crystal & symmetry & system & method & remark & result & experiment \\
\hline
GeO$_2$ & P4$_2$/mnm & fixed TiO$_2$ cell & GGA-PBEsol & - & average nearest-neighbor distance 1.919 Å; ⟨d⟩ from the Ge site to its 6 NNs 1.952 Å & - \\
antifluorite Be$_2$C & - & +3% [110] uniaxial strain & GGA-PBEsol & - & frequency of the lowest Γ-point optical mode (negative values denote imaginary frequencies) 558.7 cm⁻¹; one-third of the trace of the high-frequency dielectric tensor 7.095; long-wavelength refractive index n$_∞$ averaged over polarisation directions 2.664 & unstrained Be2C (Fm-3m): refractive index 2.635 \\
LaRu$_2$Zn & P6$_3$/mmc & - & GGA-PBEsol & - & DOS near E$_F$ (about ±0.4 eV) 1.077 states/eV per atom & - \\
Mn$_2$PCl & R$\bar{3}$m & - & GGA-PBEsol & not the ground state & mass density 4.700 g/cm^3; average nearest-neighbor distance 2.394 Å; lattice constant a 3.578 Å; length of lattice vector c 16.85 Å; ⟨d⟩ from the Cl site to its 6 NNs 2.810 Å & - \\
IrMoO$_4$ & Cmmm & pressurized to 20 GPa & LDA & not the ground state & calculated band gap E$_g$ 0.00 eV & - \\
ordered Hf$_{0.5}$Zr$_{0.5}$O$_2$ & I$\bar{4}$m2 & - & PET-OMat-S (machine-learned potential) & - & volume 14.4 A^3/atom & - \\
ordered W$_{0.25}$Mo$_{0.75}$S$_2$ & Imm2 & - & TPSS & doubtful: it includes the strain energy of another functional's geometry & formation energy -0.84 eV per atom & - \\
W$_3$Ta$_5$ & P2/m & - & r²SCAN & - & ⟨d⟩ from the Ta site to its 8 NNs 2.833 Å & - \\
CaSrF2I2 & R-3m & - & PET-MAD-S 1.6+D3(BJ) (machine-learned potential) & - & C$_{44}$ 2.92 GPa; Voigt-Reuss-Hill Poisson ratio ν$_{VRH}$ 0.311 & - \\
NaCoZr2F11 & C2/m & +1% uniaxial strain along [010] & GGA-PBEsol & - & maximum local spin moment 2.564 Bohr magnetons; axial stress under uniaxial loading (tensile positive) 1.250 GPa & - \\
HgGe4S5 & I4/mmm & on the lattice of PbGe4S5 & GGA-PBEsol & - & average nearest-neighbor distance 2.564 Å; ⟨d⟩ from the Hg site to its 6 NNs 2.801 Å & - \\
SrFeSiO2 & P4/mmm & - & r²SCAN & - & net spin moment 0.51 μ_B/atom & - \\